Computed values

Task: estimate the ωB97X-D3(BJ) result for gaseous V(NMe2)3⁺ (doublet, cation of: tris(dimethylamido)vanadium).
Answer: center-to-ligand d_min(V–N) 1.773 Å, largest V–N separation between centre and ligand 1.815 Å, minimum bond angle θ(N–V–N) 111 deg and largest N–V–N bond angle 117 deg